First-principles data

[r²SCAN] Si4SeS7 (C2): ΔHf = -0.69 eV atom⁻¹